Computed values

We ran r2SCAN+rVV10 on Ag3Ru4Te8SBr (space group Pmn2_1, orthorhombic) and found that its net magnetic moment is 0.00 μB/atom.

We ran r2SCAN meta-GGA on CaAl2C2 (calcium aluminum carbide) (space group I4/mmm, tetragonal) and found that its net magnetic moment is 0.00 μB/atom.

We ran r2SCAN meta-GGA on YIrTeS2 (space group Pnma) and found that its net magnetic moment is 0.00 μB/atom.

We ran r2SCAN meta-GGA on GdYH2O2 (space group Pmc2_1, orthorhombic) and found that its net magnetic moment is 0.00 μB/atom.

We ran HSE06 hybrid DFT on monoclinic Ga2Se3 and found that its net magnetic moment is 0.00 μB/atom.

We ran HSE06 hybrid DFT on Hf2ZrN4 (hafnium zirconium nitride) (space group Cmcm, orthorhombic) and found that its net magnetic moment is 0.00 μB/atom.

When Ca5Bi2O5 (calcium bismuth oxide) (space group P4/mmm, tetragonal) is calculated with rev-vdW-DF2, the net magnetic moment is 0.00 μB/atom.

When La3Mg2Sb3O14 (space group R-3m, rhombohedral) is calculated with r2SCAN meta-GGA, the net magnetic moment is 0.00 μB/atom.